First-principles data

| compound | symmetry | case | method | result |
|---|---|---|---|---|
| rhombohedral MoS2 | - | palladium in an interstitial position | r²SCAN+rVV10 | net atomic charge of Pd from Bader analysis, defect charge state +1 0.27 e; net atomic charge of Pd from Bader analysis, defect charge state 0 0.20 e |
| monoclinic As2Te3 | - | palladium atom occupying an arsenic lattice site, Wyckoff letter i, multiplicity 4, bonded to 6 Te, mean bond length 2.87 Å | r²SCAN+rVV10 | net atomic charge of Pd from Bader analysis, defect charge state +1 -0.09 e; net atomic charge of Pd from Bader analysis, defect charge state 0 -0.08 e |
| WO3 | P21/c | Pd on W's site | DFT-r2SCAN | net atomic charge of Pd from Bader analysis, defect charge state +2 1.67 e; net atomic charge of Pd from Bader analysis, defect charge state +1 1.63 e; net atomic charge of Pd from Bader analysis, defect charge state -1 1.76 e; net atomic charge of Pd from Bader analysis, defect charge state -2 1.74 e; net atomic charge of Pd from Bader analysis, defect charge state -3 1.54 e |